Computed values

compound & space group & theory & remark & top optical phonon [cm-1] \\
\hline
orthorhombic Al3Ni2Ru & Cmmm & PET-OMat-S (machine-learned potential) & without LO-TO splitting & 382 \\
orthorhombic NiHfSi2 & Pmn21 & PET-OMat-S (machine-learned potential) & without LO-TO splitting & 398 \\
rhombohedral Ga3In2P5 & R3m & PBEsol & without LO-TO splitting & 373 \\
MoReS4 & Pmmn & PBE+D3(BJ) & without LO-TO splitting & 403 \\
W2S3Te & Pmn21 & PBE+D3(BJ) & without LO-TO splitting & 412 \\
orthorhombic ZnCd4Te5 & Imm2 & MACE-MPA-0 (machine-learned potential) & without LO-TO splitting & 163 \\
monoclinic SnZrSSe3 & Cm & PET-MAD-S 1.6+D3(BJ) (machine-learned potential) & without LO-TO splitting & 307 \\
SnSb2Se2Te2 & R3m & rVV10 & without LO-TO splitting & 170 \\